Formula & Space group & Theory & Bulk modulus [GPa] & expt. \\
\hline
GdAu$_3$O$_6$ (gadolinium gold oxide) & R$\bar{3}$, rhombohedral & r2SCAN meta-GGA & 69 & - \\
Sr$_2$HgAs$_2$ (strontium mercury arsenide) & Cmc2$_1$, orthorhombic & r2SCAN+rVV10 & 45 & - \\
Gd2NpO6 & Immm & r2SCAN+U & 179 & - \\
Mn$_2$Si (manganese silicide) & P6$_3$/mmc, hexagonal & r2SCAN meta-GGA & 153 & - \\
V$_3$O$_4$ (vanadium oxide) & I4/mmm, tetragonal & r2SCAN meta-GGA & 197 & - \\
CoNi$_4$Zn$_2$Si$_8$ (cobalt nickel zinc silicide) & C2/m, monoclinic & r2SCAN meta-GGA & 165 & - \\
Ba$_2$MgTe$_3$ (barium magnesium telluride) & Pnma, orthorhombic & r2SCAN meta-GGA & 31 & - \\
AlTi$_2$O$_4$N & Cmcm, orthorhombic & r2SCAN meta-GGA & 205 & - \\
YHf2N3 & I4/mmm & r2SCAN meta-GGA & 238 & - \\
CuGe$_2$AsTe & P2$_1$/c, monoclinic & r2SCAN+rVV10 & 34 & - \\
tin(IV) oxide (SnO$_2$) & Pnma, orthorhombic & r2SCAN meta-GGA & 78 & bulk modulus 417 GPa (PbCl2 type) \\
Ni$_2$Ga$_2$Ge$_2$O$_9$ & P$\bar{3}$c1, trigonal & r2SCAN+U & 228 & - \\
MgGa$_2$SiAs$_4$ & Pmn2$_1$, orthorhombic & r2SCAN+rVV10 & 70 & - \\
KGeNbO$_5$ & P$\bar{1}$, triclinic & r2SCAN+rVV10 & 72 & - \\
Mg$_2$ZnS$_3$ (magnesium zinc sulfide) & Cmc2$_1$, orthorhombic & r2SCAN meta-GGA & 65 & - \\
SmNiP (samarium nickel phosphide) & P6$_3$/mmc, hexagonal & r2SCAN meta-GGA & 128 & - \\
Be$_3$SiAs$_2$Se$_2$ & Pmc2$_1$, orthorhombic & r2SCAN meta-GGA & 81 & - \\
BiGeTe$_3$ & P$\bar{3}$1m, trigonal & r2SCAN+rVV10 & 24 & - \\
Hf$_3$Sn$_5$S$_{12}$ (hafnium tin sulfide) & P$\bar{1}$, triclinic & r2SCAN+rVV10 & 77 & - \\
PdPo$_7$O$_{16}$ & P1, triclinic & r2SCAN meta-GGA & 106 & - \\
Cd$_2$Te$_3$O$_8$ & C2, monoclinic & r2SCAN meta-GGA & 31 & - \\
CsHo$_2$Te$_3$ (cesium holmium telluride) & R3m, rhombohedral & DFT (PBEsol) & 39 & - \\
TiV$_2$C$_3$ (titanium vanadium carbide) & P$\bar{3}$m1, trigonal & r2SCAN meta-GGA & 301 & - \\
Zn$_3$NiTi$_2$O$_9$ (zinc nickel titanium oxide) & P3c1, trigonal & r2SCAN meta-GGA & 202 & - \\
Sm$_2$LuSi$_6$N$_{11}$ & P4bm, tetragonal & r2SCAN meta-GGA & 152 & - \\
RbGaP$_2$ (rubidium gallium phosphide) & P2$_1$, monoclinic & r2SCAN meta-GGA & 35 & - \\
barium cuprate (BaCuO$_2$) & Cmcm, orthorhombic & r2SCAN+U & 80 & BaCuO2 (Im-3m): bulk modulus 114 GPa \\
TiTa$_4$B$_{10}$ (titanium tantalum boride) & Cmmm, orthorhombic & r2SCAN meta-GGA & 307 & - \\
TiV$_2$O$_7$ (titanium vanadium oxide) & P1, triclinic & r2SCAN+U & 144 & - \\
wurtzite-stannite copper cadmium germanium sulfide & Pmn2$_1$, orthorhombic & r2SCAN meta-GGA & 76 & - \\
Pt$_3$SnO$_8$ (platinum tin oxide) & Pm, monoclinic & r2SCAN meta-GGA & 84 & - \\
CuZn$_2$Au$_3$Si$_2$Te$_8$ & P$\bar{4}$, tetragonal & r2SCAN meta-GGA & 55 & - \\